1. orthorhombic (Pca2_1) Hf$_{0.5}$Zr$_{0.5}$O$_{2}$(001) ferroelectric capacitor with O-terminated RuO$_{2}$(100) electrodes at zero bias, 8 cation planes thick, ordered alloy, rutile RuO2 strained to fit the film, abrupt single-domain model, polarization counted from cubic fluorite, with 1 O removed for each outermost cation at its top interface: r2SCAN+rVV10 (remark: not checked against measurements; an electrode reconstructed; an energy is sensitive to spin) net energy change on reversing the polarization from down to up 0.37 J m⁻²
2. aminated monoclinic HfO$_{2}$(001) slab with 3.8 NH$_{2}$ and 3.8 OH per nm², both in bridge sites, surface Hf atom (bonded to 5 O and N, and to N of the adsorbate; 1.2 Å below the adsorbate-free surface's top heavy atom) beside intact adsorbed N2H4, adsorption density 0.95 nm⁻²: PBEsol ΔSCF on r2SCAN+rVV10 geometries (remark: its lab check passed, but had no case like this; the surface is metastable, as it has a lower form; less sure for a transition metal in a compound) Hf 4f7/2 chemical shift referenced to the substrate's own Hf 4f7/2 line -0.19 eV
3. clean Ti(0001), ordered monolayer of the phosphonic acid C18H39O3P (R-PO(OH)2 → RPO3H* + ½ H2, R = octadecyl), grafting density 3.37 molecules/nm², 1 per simulation cell: BEEF-vdW on rev-vdW-DF2 geometries (remark: not checked against measurements; r2SCAN+rVV10's magnetism here may be an artefact) work function of the bare surface 4.53 eV
4. adsorbate-free In$_{2}$O$_{3}$(111) in the bixbyite structure, C atom (bonded to O and 2 C) of intact adsorbed acetylacetone (enol), adsorption density 0.56 nm⁻²: r2SCAN+rVV10 (remark: at best metastable, as a reacted form is lower) carbon–oxygen bond length 1.35 Å, smallest bond length d(C–C) 1.35 Å, upper end of the C–C bond-length range 1.49 Å, height relative to the topmost heavy atom of the surface before adsorption 1.7 Å
5. amorphous In-Ga-Zn oxide (In:Ga:Zn = 1:1:2), O atom (bonded to 2 In, 1 Ga and 1 Zn; to 1 In, 1 Ga and 1 Zn without the defect; 2.98 Å from the defect) at an O vacancy holding one H (charge -1; as H on metal; the missing O was bonded to 1 In, 1 Ga and 2 Zn; nearest metals In at 1.6 Å, Ga at 1.6 Å, Zn at 2.5 Å, Ga at 2.9 Å and Zn at 2.9 Å): LAK on r2SCAN geometries (remark: such values missed their lab check; a learned potential made the glass; metals trap two of the electrons, and in HSE06 such forms are almost never as stable as charge +1) ¹⁷O C_Q 1.40 MHz
6. HZO (HfZrO$_{4}$) in Pc, Sc-W pair (ScHf–WHf), polar orthorhombic phase, Hf and Zr in alternate (001) planes, charge 0, spin 1/2, about C1 symmetry, nucleus: Hf with 7 O at 2.03 to 2.26 Å, 3.8 Å from the atom with the most spin: PBEsol on HSE06 geometries spin density integrated over the atom's Voronoi cell 0.005 electrons
7. amorphous mixed oxide of indium, gallium and zinc in the atomic proportions 3:2:1, O atom (bonded to 3 In; 3.34 Å from the defect) at interstitial H (charge +1; as a hydroxyl; nearest metals Ga at 2.5 Å, In at 2.7 Å, Zn at 2.8 Å, Ga at 3.1 Å and In at 3.1 Å): LAK on r2SCAN geometries (remark: such values missed their lab check; a learned potential made the glass; includes a lasting rearrangement of the glass) ¹⁷O C_Q 3.33 MHz
8. the gas-phase abstraction HfF4 + GeH3 → HfF3 + GeH3F: r2SCAN-D4//ωB97X-D3(BJ) (remark: the same calculation in ωB97M-V missed its lab check on transition metals' reaction enthalpies; strong spin-orbit coupling is left out) H(products) − H(reactants) at 298 K 134.9 kJ/mol
9. amorphous Al2O3 with 7.2 OH per nm², C atom (bonded to 3 H and Hf) of intact adsorbed Hf(MeCp)2Me(OMe), coverage 0.45 per nm²: PBEsol ΔSCF on r2SCAN+rVV10 geometries (remark: its lab check passed, but had no case like this; one small patch, and a learned potential made the glass; the surface is metastable, as it has a lower form; a bond of the surface opens) C 1s binding energy (referenced to the vacuum level of the adsorbate-free surface, calibrated to one measured line) 287.81 eV
10. amorphous In-Ga-Zn oxide (In:Ga:Zn = 2:3:1), In atom (bonded to 6 O at 2.07 to 2.36 Å) (the lower in coupling of 2 such), defect-free, quenched sample 6: LAK on r2SCAN geometries (remark: such values missed their lab check, which had only other elements; a learned potential made the glass) C_Q (e²qQ/h) of ¹¹⁵In -234 MHz
11. O-adsorbed Rh(111) (θ = 4.0 O/nm², initially adsorbate-free surface), simulation cell with a 0.75 nm² cross-section parallel to the surface: r2SCAN+rVV10 (remark: from a provisional projection; r2SCAN+rVV10's magnetism here may be an artefact) average O-Rh ICOHP for added O at an fcc hollow site bonded to 3 Rh -3.33 eV, average O-Rh bond order (ICOBI) for added O at an fcc hollow site bonded to 3 Rh 0.46
12. silicon-I, Au-Cr pair (Au$_{\mathrm{Si}}$–Cr$_{\mathrm{i}}$), charge -1, spin 2, about Cs symmetry, nucleus: Si with 4 Si at 2.32 to 2.36 Å, 4.83 Å from the atom with the most spin: r2SCAN on HSE06 geometries (remark: sensitive to the k-mesh) spin density integrated over the atom's Voronoi cell 0.030 electrons
13. atomic O adsorbed on Ni-terminated δ-Ni2Si(100) (axes b < a < c) precovered with 13.4 Si per nm², 1.05 nm² cell: rev-vdW-DF2 (remark: this method missed its lab check on clean surfaces) formation energy ΔE$_{f}$ with respect to gaseous H$_{2}$O and H$_{2}$ -1.53 eV, shift in adsorption energy vs. the clean surface (positive if weaker) -1.26 eV
14. zincite (zinc oxide), Na-vacancy pair (NaZn–VO), charge -1, Cs symmetry, atom: the defect's Na, with 3 O as neighbours: PBEsol at r2SCAN's lattice Einstein frequency along the stiffest axis (all other atoms fixed) 281 cm⁻¹
15. carbon (C) in Fd$\bar{3}$m, substitutional Li impurity (LiC), charge +1, spin 1, about C3v symmetry, nucleus: C with 3 C at 1.47 to 1.52 Å and 1 Li at 1.73 Å, with the most spin, mean of 3 alike: HSE06 hybrid DFT (remark: may be spin-contaminated) ¹³C isotropic hyperfine parameter a$_{iso}$ 42.3 MHz, ¹³C anisotropic hyperfine parameter b (A∥ = a + 2b) 31.2 MHz, spin density integrated over the atom's Voronoi cell 0.503 electrons, s-orbital spin population in the atom's PAW sphere 0.023 electrons, p-orbital spin population in the atom's PAW sphere 0.335 electrons
16. GaN(10$\bar{1}$0) slab, initially bare, with Cl surface coverage of 12.2 atoms per square nanometre, reaction 1/2 Cl2(g) → Cl(surface), simulation cell with a 0.99 nm² cross-section parallel to the surface: HSE06//r2SCAN+rVV10 (remark: not checked against measurements; a rebuilt layer, which a real surface needn't reach) mean energy change of the reaction on going from zero to this coverage -1.22 eV, average reaction energy from 8.1 per nm² to this coverage -0.80 eV